Calculated properties

Task: estimate the result of a mean-field microkinetic model on RPBE//rev-vdW-DF2 (worse than guessing on published processes) for thermal ALD of Ni on Ni(111) from Ni(iPr-dad)2, then NH3, then H2 (doses: 10 Pa for 2 s then 100 Pa for 10 s then 100 Pa for 10 s, with 5 s purges, iPr-dad: 1,4-diisopropyl-1,4-diazabutadiene) (remark: this model missed its lab check; the model has no sink for the precursor's carbon, so any that stays limits growth; no growth of Ni; that may be false, as this functional puts deposition too far uphill).
Answer: net Ni deposition per ALD cycle at 100 °C 0.00 atoms/nm², net Ni deposition per ALD cycle at 200 °C 0.00 atoms/nm², net Ni deposition per ALD cycle at 300 °C 0.00 atoms/nm² and net Ni deposition per ALD cycle at 400 °C 0.00 atoms/nm²